{"compound": "Co2Pt2PdNi", "space_group": "P4mm, tetragonal", "system": "+0.75% biaxial strain in the (001) plane", "method": "DFT-r2SCAN", "mean density of states in a window of roughly ±0.2 eV centred on E_F [states/eV per atom]": 0.924, "near-E_F spin polarization [%]": -69.83, "largest atomic spin magnetic moment [μB]": 2.221}
{"compound": "Sr2Fe2BiSbN", "space_group": "Cm, monoclinic", "system": "on the lattice of Sr2Fe2BiAsN", "method": "DFT-PBEsol", "mean density of states in a window of roughly ±0.2 eV centred on E_F [states/eV per atom]": 0.613, "largest atomic spin magnetic moment [μB]": 1.322}
{"compound": "Ti2V2C3", "space_group": "R3m", "system": "at 3 GPa", "method": "DFT-PBEsol", "mean density of states in a window of roughly ±0.2 eV centred on E_F [states/eV per atom]": 0.480}
{"compound": "MnP-type zirconium monotelluride", "space_group": "Pnma, orthorhombic", "system": "at 2 GPa", "method": "MS-PBEl", "mean density of states in a window of roughly ±0.2 eV centred on E_F [states/eV per atom]": 0.392}
{"compound": "Sc3AsSeS", "space_group": "Imm2, orthorhombic", "method": "SCAN", "mean density of states in a window of roughly ±0.2 eV centred on E_F [states/eV per atom]": 0.448}
{"compound": "AgCu2", "space_group": "Cmcm, orthorhombic", "method": "DFT-HSE06", "mean density of states in a window of roughly ±0.2 eV centred on E_F [states/eV per atom]": 0.245}
{"compound": "KZrTe2", "space_group": "R3m", "method": "r2SCAN+SOC", "mean density of states in a window of roughly ±0.2 eV centred on E_F [states/eV per atom]": 0.592}
{"compound": "Pd4PtSe", "space_group": "C2/m, monoclinic", "method": "WC", "mean density of states in a window of roughly ±0.2 eV centred on E_F [states/eV per atom]": 0.767}
{"compound": "NbB4", "space_group": "Immm", "method": "WC", "mean density of states in a window of roughly ±0.2 eV centred on E_F [states/eV per atom]": 0.298}
{"compound": "iron disilicide (FeSi2)", "space_group": "C2/m, monoclinic", "method": "TM", "mean density of states in a window of roughly ±0.2 eV centred on E_F [states/eV per atom]": 0.340, "energy per atom referenced to the Cmce structure [meV/atom]": 65.55}
{"compound": "HfTiAg", "space_group": "I4mm, tetragonal", "method": "DFT-PBEsol", "mean density of states in a window of roughly ±0.2 eV centred on E_F [states/eV per atom]": 0.520, "⟨v_F⟩ [10⁵ m/s]": 3.886, "isotropic shear modulus μ (Hill approximation) [GPa]": 52.75, "VRH Young's modulus [GPa]": 138.7, "elastic stiffness constant C11 [GPa]": 198.9, "elastic stiffness constant C12 [GPa]": 66.12}
{"compound": "Ba2Au4Zn3Ga", "space_group": "P-4m2, tetragonal", "method": "DFT (LDA)", "mean density of states in a window of roughly ±0.2 eV centred on E_F [states/eV per atom]": 0.425}
{"compound": "TaCu2Al5", "space_group": "I4/mmm, tetragonal", "method": "SCAN+rVV10", "mean density of states in a window of roughly ±0.2 eV centred on E_F [states/eV per atom]": 0.359}
{"compound": "Ag2CuIn", "space_group": "P4/mmm, tetragonal", "method": "DFT (LDA)", "mean density of states in a window of roughly ±0.2 eV centred on E_F [states/eV per atom]": 0.296}
{"compound": "RuPtP", "space_group": "F-43m, cubic", "method": "HSE03", "mean density of states in a window of roughly ±0.2 eV centred on E_F [states/eV per atom]": 0.275, "⟨v_F⟩ [10⁵ m/s]": 10.38}
{"compound": "TiSi2-type titanium digermanide", "system": "-0.5% biaxial strain in the (010) plane", "method": "r2SCAN+SOC", "mean density of states in a window of roughly ±0.2 eV centred on E_F [states/eV per atom]": 0.330, "elastic strain energy [meV/atom]": 0.880, "avg. in-plane stress (+ = tension) [GPa]": -1.869}